DFT results

Within optB88-vdW, the (110) surface of PdCrO4 (I41md) (8.9 Å film) (remark: doubtful: it includes the strain energy of another functional's geometry) is found to have a surface energy of 0.63 J/m2.
the tetragonal Ag1 Pt1 Y2(1 1 0) surface (P4/mmm, no. 123) (9.9 Å film) was studied in HSEsol, where its calculated band gap Eg equals 0.00 eV.